DFT results

We ran harmonic transition-state theory on optB88-vdW//rev-vdW-DF2 on the reaction CH3CH2CH2* → CH3CHCH2* + H* on Hf/N-terminated HfN(100) (remark: the same calculation in rev-vdW-DF2 missed its lab check on barriers) and found that its log10 of the forward rate constant in s⁻¹ (200 °C) is 3.9, its log10 of the forward rate constant in s⁻¹ (300 °C) is 5.5, its log10 of the forward rate constant in s⁻¹ (400 °C) is 6.7 and its log10 of the backward rate constant in s⁻¹ (300 °C, per site at unit coverages) is 6.0. When the reaction RuCp(CO)2* → Ru(CO)2* + (Cp)* on Ru(10-15) is calculated with harmonic transition-state theory on r2SCAN+rVV10//rev-vdW-DF2 (remark: the same calculation in rev-vdW-DF2 missed its lab check on barriers; an adsorbate's ring lies on the surface, and has nearly left its metal), the log10 of the forward rate constant in s⁻¹ (200 °C) is 8.2, the log10 of the forward rate constant in s⁻¹ (300 °C) is 8.9 and the log10 of the forward rate constant in s⁻¹ (400 °C) is 9.5.